DFT results

Calculations on LiEuSb (space group P63/mmc) with r²SCAN yield an incompressibility of 36 GPa. With r²SCAN, we obtain for RbK₂Mo₃As₃ (space group P2₁/m) an incompressibility of 24 GPa. Calculations on Dy₃TiBi₅ (space group P6₃/mcm) with r2SCAN+rVV10 yield an incompressibility of 68 GPa. With r²SCAN, we obtain for BaAl₂ (space group P6/mmm) an incompressibility of 39 GPa. Calculations on CsMnAu5Zn2 (space group P1) with r²SCAN yield an incompressibility of 60 GPa. With r2SCAN+rVV10, we obtain for CaTm₂O₄ (space group Fd-3m) an incompressibility of 134 GPa. Calculations on NaCo₃O₆ (space group Cm) with r2SCAN+rVV10 yield an incompressibility of 83 GPa. With r²SCAN, we obtain for ScTi₃B₅O (space group Cmcm) (treated as non-magnetic) an incompressibility of 231 GPa. Calculations on SrCo₃(P₂O₇)₂ (space group P2₁/c) with r2SCAN+U yield an incompressibility of 98 GPa. Calculations on cubic potassium calcium fluoride with r²SCAN yield an incompressibility of 55 GPa. Calculations on AgAuCd₂ (space group Fm-3m) with r²SCAN yield an incompressibility of 99 GPa. Experiment gives AlPO4 (P3121) a bulk modulus of 36 GPa (berlinite, single crystal, isothermal, K' assumed 4, diamond anvil cell XRD). With r²SCAN, we obtain for berlinite (AlPO4) (space group P3121) an incompressibility of 33 GPa.